First-principles data

## Yb₂AlTaO₆ [#225]
DFT-r2SCAN results
density: 9.54 g cm⁻³
E_compound − E_competing phases: 100 meV per atom
atomisation energy per atom: 6.52 eV atom⁻¹

## EuTh(BO₃)₂ [#148]
DFT-r2SCAN results
remark: the magnetic order is undecided
total magnetic moment per atom: 0.70 μB per atom

## Ag₂PbS₂ [#164]
DFT-r2SCAN results
cell volume per atom: 22.3 A^3/atom

## Mn₃Be₂Al [#164]
DFT-r2SCAN results
cell volume per atom: 11.4 A^3/atom

## Fe₂CoGa [#123]
DFT-r2SCAN results
E_f: -0.14 eV atom⁻¹

## GdCl [#166]
DFT-r2SCAN results
E_f: -1.78 eV atom⁻¹

## NiHf₂N₂ [#139]
DFT-r2SCAN results
compression modulus: 258 GPa

## ZrAuAl [#187]
DFT-r2SCAN results
density: 9.34 g cm⁻³
E_compound − E_competing phases: -17 meV per atom
atomisation energy per atom: 4.92 eV atom⁻¹
DOS(EF): 0.26 per eV per atom

## Pa₅U₂N₁₂ [#2]
DFT-PBE results
E_f: -1.62 eV atom⁻¹

## LiCu₃O₃ [#123]
DFT-r2SCAN results
total magnetic moment per atom: 0.00 μB per atom

## Gd2ReRu3 [P63/mmc]
DFT-r2SCAN results
shear elastic modulus: 35.9 GPa
modulus of elasticity in tension: 101 GPa

## Lu2GaAlO6 [P21/c]
DFT-r2SCAN results
total magnetic moment per atom: 0.00 μB per atom

## BaMgF₄ [#36]
DFT-r2SCAN results
shear elastic modulus: 34 GPa
modulus of elasticity in tension: 86 GPa
expt.: shear modulus 33.18 GPa (orthorhombic, 293 K, Hill average of single-crystal constants, ultrasonic pulse)

## CuInS₂ [#33]
DFT-HSE06 results
computed direct band gap: 1.22 eV
expt.: CuInS2 (tetragonal, I-42d): band gap 1.5 eV (direct)

## Mn2RuP2 [P-4m2]
DFT-r2SCAN results
cell volume per atom: 13.4 A^3/atom

## Li₃VS₄ [#121]
DFT-r2SCAN results
O₂ uptake by weight in the first reaction step: 32.0 %